DFT results

| crystal | symmetry | case | functional | remark | result |
|---|---|---|---|---|---|
| SnPb4STe4 | R-3m, #166 | biaxially strained by +1% in the (10-10) plane | HSE06 | without LO-TO splitting | highest Γ-point phonon frequency 184 cm-1 |
| RbIO3 (rubidium iodate) | Pmn21, #31 | - | r2SCAN | - | average ε_∞ 3.319; orientationally averaged refractive index in the long-wavelength limit 1.822 |
| Nb3C2 | P-3m1, #164 | - | PET-MAD-S 1.6 (machine-learned potential) | - | ΔH_f -0.64 eV per atom |
| LaLuO2 | R-3m, #166 | - | PBEsol | - | stiffness matrix element C33 219.2 GPa; stiffness matrix element C44 107.5 GPa; direction-averaged Drude plasma frequency 3.740 eV; Drude plasma frequency for light polarized in the basal plane 4.298 eV; c-axis Drude plasma frequency 2.239 eV; direction-averaged ρλ 21.92 10⁻¹⁶ Ω m² |
| Co4AlNb | F-43m, #216 | - | r2SCAN | - | atomic volume 11.9 Å3/atom |
| InTl2YCl6 | R3, #146 | - | PBEsol | - | theoretical lowest direct bandgap 3.359 eV |
| InRu2Nb | Fm-3m, #225 | - | TM | - | atomic volume 15.8 Å3/atom |
| InSrGeH | P3m1, #156 | - | MGGAC | - | conduction-band effective mass 0.28 m_0 |
| GeSi10C | P3m1, #156 | - | MACE-MPA-0 (machine-learned potential) | - | shear modulus (VRH average) 44.28 GPa; modulus of elasticity (Hill average) 112.1 GPa; stiffness matrix element C11 145.2 GPa; stiffness matrix element C12 50.58 GPa; stiffness matrix element C13 41.40 GPa; stiffness matrix element C33 161.5 GPa |
| Ga2ZnSe2Te2 | P1, #1 | - | PET-MAD-S 1.6+D3(BJ) (machine-learned potential) | - | shear modulus (VRH average) 25.25 GPa; modulus of elasticity (Hill average) 62.47 GPa; highest phonon frequency at q = 0 for the cell used in the calculation 239.5 cm-1; Hill-averaged Poisson ratio 0.237; longitudinal sound velocity v_l (polycrystalline) 3.661 km s⁻¹; transverse sound velocity v_t of the polycrystalline aggregate 2.149 km s⁻¹ |
| LaPt2Ag3 | P6/mmm | - | SevenNet-l3i5 (machine-learned potential) | without LO-TO splitting | highest Γ-point phonon frequency 217 cm-1 |
| NiPtMo2 | I4/mmm, #139 | - | r2SCAN | - | ΔH_f -0.13 eV per atom |